Calculated properties

When zinc-blende HfC (F-43m) is calculated with MACE-MPA-0 (machine-learned potential), the modulus of rigidity (Hill average) is 48.23 GPa, the polycrystalline Young's modulus (Hill) is 130.2 GPa and the energy difference ΔE vs. the rock salt (B1) structure is 653.3 meV atom⁻¹. Experiment gives HfC (B1 NaCl, Fm-3m) a shear modulus of 193 GPa. Experiment gives HfC (rocksalt, Fm-3m) a Young's modulus of 420 GPa (298 K).
When Sn3Ge3As8 (R-3m) is calculated with MACE-MPA-0 (machine-learned potential), the modulus of rigidity (Hill average) is 10.53 GPa, the polycrystalline Young's modulus (Hill) is 29.62 GPa, the elastic stiffness coefficient c11 is 70.72 GPa, the elastic stiffness coefficient c12 is 46.87 GPa, the elastic stiffness coefficient c13 is 42.14 GPa and the elastic stiffness coefficient c33 is 74.06 GPa.